Simulation summary

trigonal Ti3NbS8 (P-3m1)
functional: r2SCAN+D3(BJ)
density of states within about 0.4 eV of the Fermi level: 0.367 states/eV per atom
energy of mixing from TiS2 and NbS2 in the P-3m1 structure: 3.202 meV/atom

tetragonal CrAu8 (I4/mmm)
functional: DFT-r2SCAN
volume: 17 Å³ per atom

tetragonal In3Al2AsSb4(100) (I-4m2), 8.9 Å film
functional: WC
electron affinity: 3.9 eV

hexagonal LaY2In6(10-10) (P6/mmm), 22.1 Å film
functional: DFT (LDA)
remark: doubtful
density of states within about 0.2 eV of the Fermi level: 0.524 states/eV per atom

CdZn7Te8 (P3m1), neutral Te vacancy (site 4 of 8), 48-atom cell, from the pure elements
functional: DFT-HSE06
formation energy: 2.3 eV

cubic PdHg(001) (P2_13), 7.8 Å film
functional: v2-sregTM
work function: 4.5 eV

tetragonal Mg5Y(101) (P4/mmm), 13.3 Å film
functional: DFT (LDA)
surface energy: 1.0 J/m²

Sr2Pt2Al3 (C2/m)
functional: BEEF-vdW
computed band gap: 0.0 eV

rhombohedral InGaF6(11-20) (R-3), 10.3 Å film
functional: DFT-HSE06
ionization energy: 11.5 eV

Sr3Pt4Al4 (I-42m)
functional: DFT-r2SCAN
lattice constant a: 7.849 Å
lattice constant c: 7.862 Å

tetragonal AgBiF4 (I4_1md)
functional: BLYP
remark: doubtful: it includes the strain energy of another functional's geometry
formation energy: -2.0 eV per atom

monoclinic Ru5Al6 (C2/m), neutral point defect V_Ru (site 3 of 3), 33-atom cell
functional: DFT-PBEsol
remark: doubtful: it relaxed to a cell whose proportions differ from the given one's by over 8%
density of states within about 0.4 eV of the Fermi level: 0.663 states/eV per atom

La8PtGe5 (I-4), neutral La vacancy (9-fold site), 28-atom cell, from the pure elements
functional: r2SCAN+SOC
remark: doubtful: it includes the strain energy of another functional's geometry
formation energy: 3.1 eV

tetragonal Pb7S5Se2 (I4/mmm)
functional: DFT-PBEsol
computed gap between filled and empty levels: 0.141 eV

cubic La5Ru3Al2 (I2_13)
functional: DFT-HSE06
computed gap between filled and empty levels: 0.000 eV

hexagonal WMo4N5 (P-6m2)
functional: DFT-r2SCAN
density of states within about 0.4 eV of the Fermi level: 0.559 states/eV per atom

LuBi2O4I (P4/mmm), Cd substituting for Lu, 1 in 4
functional: DFT-r2SCAN
lattice constant a: 3.880 Å
lattice constant c: 10.04 Å
mean distance from the doped site to its 8 nearest neighbours: 2.434 Å
change in volume per atom: 3.529 %

tetragonal Ba2SrZn (P4/mmm), neutral point defect Zn_i, 32-atom cell, from the pure elements
functional: DFT-HSE06
remark: doubtful: it includes the strain energy of another functional's geometry
formation energy: 0.0 eV

triclinic W2SnTe4Se2 (P1)
functional: rev-vdW-DF2
density of states within about 0.4 eV of the Fermi level: 0.461 states/eV per atom

α-tin(II) sulfide, point defect Pd_Sn, 1 in 16
functional: AM05
computed gap between filled and empty levels: 0.298 eV

In4Se3S (P1)
functional: HSE06+D3
remark: doubtful: it relaxed to a cell whose proportions differ from the given one's by over 8%
energy of mixing from InSe and InS in the C2/m structure: 2.340 meV/atom

Rh2CuAl (P4/mmm), Ga substituting for Al, 1 in 8
functional: DFT-PBEsol
substitution energy: 0.6 eV

Mo5S7SeTe2, I substituting for Te (site 2 of 2) in a sheet, 25% I
functional: WC
net spin moment of the cell: 1.001 μB
largest spin moment on one atom: 0.289 μB

In3La2YGa3 (Amm2)
functional: PET-OMAD-S (machine-learned potential)
transverse speed of sound in a polycrystal: 1.912 km/s
elastic Debye temperature: 221.3 K